{"compound": "ordered In0.8Al0.2P0.4Sb0.6", "space_group": "No. 1", "system": "neutral V_Sb (site 3 of 3), supercell size: 30 atoms, reference: pure elements", "method": "MACE-MPA-0 (machine-learned potential)", "energy of formation [eV]": 1.83}
{"compound": "ordered Sc0.5In0.125Ga0.375N", "space_group": "No. 156", "system": "neutral V_Sc (site 4 of 4), supercell size: 48 atoms, reference: pure elements", "method": "r2SCAN+D3(BJ)", "energy of formation [eV]": 10.19}
{"compound": "Sr2CaPt7Si2", "space_group": "No. 12", "system": "neutral V_Sr, supercell size: 36 atoms, reference: pure elements", "method": "PET-OMat-S (machine-learned potential)", "energy of formation [eV]": 2.39}
{"compound": "LiZn2GaO4", "space_group": "I-42m", "system": "neutral Li vacancy, 32-atom cell, from the pure elements", "method": "PBEsol", "energy of formation [eV]": 5.01}